| compound | case | method | remark | shortest edge of the pseudocubic cell [Å] | middle edge of the pseudocubic cell [Å] | longest edge of the pseudocubic cell [Å] |
|---|---|---|---|---|---|---|
| monoclinic (P21/c) HfO2 with Y on 12.5% of the cation sites and compensating vacancies on 3.12% of the O sites, with the dopants filling adjacent cation planes in turn, normal to the polar phase's a axis | stress-free, Hf28Y4O62 cell | DFT (r2SCAN) | - | 5.165 | 5.194 | 5.332 |
| P21/c phase of Hf0.75Zr0.25O2 | fully relaxed, single Hf24Zr8O64 SQS | DFT (r2SCAN) | - | 5.123 | 5.192 | 5.303 |
| Ce-doped t-HfO2 (P42/nmc, 6.25% Ce on cation sites) | in-plane lattice fixed to the polar phase's (111) plane at -2% biaxial strain, most stable orientation of this phase, one Hf30Ce2O64 special quasirandom structure | DFT (r2SCAN) | not checked against measurements; the tetragonal cell is distorted, and is tetragonal only on average | 5.137 | 5.145 | 5.306 |
| P42/nmc ZrO2 containing 6.25 cation% La, compensating O vacancies on 1.56% and further uncompensated O vacancies on 1.56% of the O sites | fully relaxed, single Zr30La2O62 SQS | DFT-PBEsol | not checked against measurements | 5.100 | 5.108 | 5.199 |
| Y-doped tetragonal (P42/nmc) Hf0.5Zr0.5O2 with Y on 6.25% of cation sites and compensating vacancies on 1.56% of O sites | in-plane lattice fixed to the polar phase's (001) plane at -3% biaxial strain, most stable orientation of this phase, one Hf15Zr15Y2O63 special quasirandom structure | DFT (LDA) | not checked against measurements | 4.862 | 5.051 | 5.142 |
| zirconium-doped o-HfO2 (Pbcn), dopant content 50% of cation sites | fully relaxed, single Hf16Zr16O64 SQS | DFT (r2SCAN) | - | 4.945 | 5.229 | 5.734 |
| monoclinic HfO2, space group P21/c, doped with barium (3.12% of cation sites) and containing 1.56% compensating oxygen vacancies | in-plane lattice fixed to the polar phase's (111) plane at -2% biaxial strain, most stable orientation of this phase, one Hf31BaO63 special quasirandom structure | DFT (LDA) | not checked against measurements; the monoclinic phase is strongly distorted | 5.010 | 5.094 | 5.286 |
| O-deficient antipolar orthorhombic (Pbca) HfO2 with 3.12% of the O sites vacant, uncompensated | σ = 0, Hf32O62 supercell | DFT (LDA) | not checked against measurements | 4.946 | 4.980 | 5.179 |